transition-state theory on r2SCAN+rVV10 predicts that tricarbonyl(trimethylenemethane)ruthenium adsorbed on (-111) facet of monoclinic HfO2 bearing 2.3 terminal and 6.9 bridging chlorine atoms per square nanometer (surface cell area 1.31 nm²) (remark: not checked against measurements; includes the strain of a crowded layer) has a lg(k_des/s⁻¹), molecular desorption, T = 150 °C of 12.1.